{"compound": "CsRbSe", "space_group": "P42/mmc", "method": "PET-OMat-S (machine-learned potential)", "bulk modulus K [GPa]": 13}
{"compound": "RbLi5Bi2 intermetallic", "space_group": "P3m1", "method": "optB88-vdW", "bulk modulus K [GPa]": 18}